DFT results

Crystal, Space group, Case, Theory, Remark, Result
B2 UAs, -, "(110) slab, 12.2 Å film", r2SCAN+SOC, -, density of electronic states g(E) within roughly 0.2 eV on either side of the Fermi level 0.876 states/eV per atom; largest on-site spin moment 2.709 μB; magnitude of the largest atomic orbital magnetic moment 1.202 μB
tetragonal MoNi8 intermetallic, I4/mmm, -, AM05, -, calculated electronic band gap 0.00 eV
rhombohedral Zr6Mn7 intermetallic, R-3m, -, HISS, -, calculated electronic band gap 0.00 eV
Zr2CoGa3 intermetallic, -, "(10-10)-oriented slab, about 9 Å thick (on the ordered crystal's own axes), with Si for the outermost Ga", DFT-HSE06, -, density of electronic states g(E) within roughly 0.2 eV on either side of the Fermi level 0.579 states/eV per atom
monoclinic silver iron zirconium fluoride (AgFeZr2F11), C2/m, -, DFT-HSE06, doubtful, calculated maximum bandgap in the neighbourhood of the Fermi energy 3.743 eV
Pd8SnAs2, P-1, "(100) surface, 4.5 Å film", DFT-r2SCAN, -, specific surface energy 1.18 J/m²
tetragonal SrPt2GaAl intermetallic, I-4m2, "(100) slab, 8.4 Å film", DFT-PBEsol, -, density of electronic states g(E) within roughly 0.2 eV on either side of the Fermi level 0.482 states/eV per atom
tetragonal Pd6NiCu intermetallic, P4/mmm, "neutral Ni_Pd (next to 2 Cu, 2 Ni and 8 Pd), 32-atom cell, from the pure elements", DFT-PBEsol, -, formation energy 0.19 eV
triclinic Re2STe3, P-1, "2D form, 2 layers", mTASK, -, electron affinity 3.54 eV
hexagonal titanium cobalt silicide (Ti2Co3Si), P63/mmc, "(10-10) slab, 8.3 Å film", DFT-HSE06, -, density of electronic states g(E) within roughly 0.2 eV on either side of the Fermi level 0.652 states/eV per atom
orthorhombic tungsten chromium oxide (WCrO4), Cmmm, -, HSE03, not the ground state, largest on-site spin moment 2.627 μB
orthorhombic barium gold tin sulfide (BaAu2SnS4), I222, -, PET-OMat-S (machine-learned potential), -, mean atomic volume 27.7 Å3/atom